Calculated properties

crystal, space group, case, functional, remark, result, lab value
TaGe2Sb, R3m, -, MACE-MPA-0 (machine-learned potential), doubtful: it relaxed to a cell whose proportions differ from the given one's by over 8%, lowest optical phonon frequency at Γ (imaginary shown as negative) 71.30 cm⁻¹, -
Al₄TeSe₂S, -, ultrathin sheet, PBE+D3(BJ), -, lowest optical phonon frequency at Γ (imaginary shown as negative) 58.71 cm⁻¹, -
CSi₉, #8, -, PET-OMat-S (machine-learned potential), -, lowest optical phonon frequency at Γ (imaginary shown as negative) 126.9 cm⁻¹, -
BaSrO₂, #166, shear strain of +0.75% between the [0001] and [11-20] directions, PET-MAD-S 1.6 (machine-learned potential), -, lowest optical phonon frequency at Γ (imaginary shown as negative) 76.70 cm⁻¹, -
GeMoCSn, #25, -, PET-OMat-S (machine-learned potential), -, lowest optical phonon frequency at Γ (imaginary shown as negative) 59.59 cm⁻¹, -
SiSe2, P3121, -, DFT-LDA, -, lowest optical phonon frequency at Γ (imaginary shown as negative) 33.66 cm⁻¹, -
MnFeCo₂, #35, -, MEAM (force field), -, lowest optical phonon frequency at Γ (imaginary shown as negative) 29.88 cm⁻¹, -
NaSbO3, Pm-3m, -, MACE-MPA-0 (machine-learned potential), -, lowest optical phonon frequency at Γ (imaginary shown as negative) 68.02 cm⁻¹, -
Li₂NiHfS₄, #10, -, GGA-PBE, -, lowest optical phonon frequency at Γ (imaginary shown as negative) -86.50 cm⁻¹, -
indium monoarsenide, -, under biaxial strain of -2% in the (001) plane, GGA-PBEsol, doubtful: the smearing may have much effect on the result, lowest optical phonon frequency at Γ (imaginary shown as negative) 212.6 cm⁻¹, -
Ba₂ZrTiO₆, #225, "ε_biax = +1.5% in the (001) plane, all other strains zero", GGA-PBEsol, -, lowest optical phonon frequency at Γ (imaginary shown as negative) -36.08 cm⁻¹; mean clamped-ion dielectric constant 5.710; mean long-wavelength refractive index 2.390; optical anisotropy Δn (n_e − n_o) 0.009, -
SiGe, #156, under biaxial strain of +2% in the (0001) plane, MACE-MPA-0 (machine-learned potential), -, lowest optical phonon frequency at Γ (imaginary shown as negative) 63.16 cm⁻¹, -
MoSSe, -, "ultrathin sheet, +2% in-plane biaxial strain", Stillinger-Weber (force field), -, lowest optical phonon frequency at Γ (imaginary shown as negative) 132.6 cm⁻¹, -
fluorite CdF2, Fm-3m, -, SevenNet-0 (machine-learned potential), -, lowest optical phonon frequency at Γ (imaginary shown as negative) 184.9 cm⁻¹, -
protactinium(V) oxybromide, #12, -, r2SCAN+D3(BJ), -, lowest optical phonon frequency at Γ (imaginary shown as negative) 24.83 cm⁻¹, -
SnO2, P3221, -, GGA-PBEsol, -, lowest optical phonon frequency at Γ (imaginary shown as negative) 96.28 cm⁻¹; mean clamped-ion dielectric constant 3.970; mean long-wavelength refractive index 1.993, "SnO2 (rutile, P42/mnm): electronic permittivity 3.92 (low temperature), refractive index 2 (approximate)"
Zn2TiSiO6, P4/mmm, -, rigid-ion Morse (force field), -, lowest optical phonon frequency at Γ (imaginary shown as negative) -255.5 cm⁻¹, -
rock-salt zirconium(III) nitride, -, under biaxial strain of +2.4% in the (001) plane, r²SCAN, -, lowest optical phonon frequency at Γ (imaginary shown as negative) 424.0 cm⁻¹, -
rhombohedral tetraaluminium tricarbide, -, under biaxial strain of -1.5% in the (0001) plane, GGA-PBE, -, lowest optical phonon frequency at Γ (imaginary shown as negative) 167.1 cm⁻¹, -
LiCaAgAl, #216, at p = 7.5 GPa, GGA-PBEsol, -, lowest optical phonon frequency at Γ (imaginary shown as negative) 150.0 cm⁻¹, -
gallium(III) antimonide, #205, -, PET-OMAD-S (machine-learned potential), -, lowest optical phonon frequency at Γ (imaginary shown as negative) 51.12 cm⁻¹, -
InGaAl₂N₄, #111, under biaxial strain of +0.5% in the (001) plane, GGA-PBEsol, -, lowest optical phonon frequency at Γ (imaginary shown as negative) 152.1 cm⁻¹; mean clamped-ion dielectric constant 5.733, -
WMoO₆, #191, -, PET-OMat-S (machine-learned potential), -, lowest optical phonon frequency at Γ (imaginary shown as negative) -295.0 cm⁻¹, -
Sr2ZrHfO6, P4mm, -, MACE-MPA-0 (machine-learned potential), -, lowest optical phonon frequency at Γ (imaginary shown as negative) 40.43 cm⁻¹, -
famatinite Ga₃AlAs₄, -, "ε_[100] = +3%, uniaxial", PBEsol+D3, -, lowest optical phonon frequency at Γ (imaginary shown as negative) 74.05 cm⁻¹, -
SnSiO₄, #65, under biaxial strain of +1% in the (010) plane, GGA-PBEsol, -, lowest optical phonon frequency at Γ (imaginary shown as negative) 152.0 cm⁻¹; mean clamped-ion dielectric constant 4.176; mean long-wavelength refractive index 2.044, -
cubic barium zirconium oxide, -, at p = 4 GPa, MACE-MPA-0 (machine-learned potential), -, lowest optical phonon frequency at Γ (imaginary shown as negative) 106.3 cm⁻¹, -
AlGaP₂, #115, "ε_[110] = -2.25%, uniaxial", GFN1-xTB (tight binding), -, lowest optical phonon frequency at Γ (imaginary shown as negative) 104.7 cm⁻¹, -
lithium scandium oxide, #92, -, MACE-MPA-0 (machine-learned potential), -, lowest optical phonon frequency at Γ (imaginary shown as negative) 35.12 cm⁻¹, -
NiZn₄, #139, -, PET-OMat-S (machine-learned potential), -, lowest optical phonon frequency at Γ (imaginary shown as negative) 72.76 cm⁻¹, -
RbKHgO₂, #107, "ε_[001] = -2.4%, uniaxial", GGA-PBE, -, lowest optical phonon frequency at Γ (imaginary shown as negative) 57.74 cm⁻¹; mean clamped-ion dielectric constant 3.026; mean long-wavelength refractive index 1.740; optical anisotropy Δn (n_e − n_o) 0.242, -
trigonal tellurium, -, "ε_biax = -2.4% in the (0001) plane, all other strains zero", PET-OMat-S+D3(BJ) (machine-learned potential), -, lowest optical phonon frequency at Γ (imaginary shown as negative) 81.24 cm⁻¹, -